Calculated properties

crystal	space group	case	theory	result
monoclinic Al7 N8 Sc1	Cm	Si_Al, an ordered alloy, on the 4b site with 4 N neighbours at a mean 1.89 Å	r2SCAN	QTAIM charge of the Si atom with the defect in the +1 charge state 3.15 e
2H-tungsten disulfide	-	Si_W	r2SCAN+rVV10	QTAIM charge of the Si atom with the defect in the -1 charge state 2.29 e; QTAIM charge of the Si atom with the defect in the -2 charge state 2.35 e